F6H8Ni12O14Zn (C2/m) by r²SCAN+U => volumetric mass density 5.06 g/cm3, E_compound − E_competing phases 30 meV/atom
Cu16Ge6NiZn (Pm) by hybrid DFT (HSE06) => volumetric mass density 8.53 g/cm3, E_compound − E_competing phases 26 meV/atom
Li2O11V4 (P-1) by r²SCAN+U+rVV10 => volumetric mass density 2.49 g/cm3, E_compound − E_competing phases 50 meV/atom
Ga3RbTe4 (P2/m) by r²SCAN+rVV10 => volumetric mass density 4.97 g/cm3, E_compound − E_competing phases 34 meV/atom, cohesive energy of the solid 3.09 eV/atom